Calculated properties

| compound | symmetry | method | result |
|---|---|---|---|
| Sc5Mg2Pd2Ga | P4/mbm | r²SCAN | unscreened plasma energy of free electrons 2.73 eV; least unscreened plasma energy over polarisations 2.20 eV; lowest plasmon 12.23 eV; plasmonic quality −ε1/ε2 at 633 nm 0.21; sunlight absorbed by an opaque piece 41 %; daylight through a 10 nm film 29 % |
| SrMn2Si2 | I4/mmm | r²SCAN | sunlight absorbed by an opaque piece 55 %; daylight through a 10 nm film 21 %; width of hyperbolic range 0.00 eV; mean interband ε2 from 800 to 2500 nm 11 |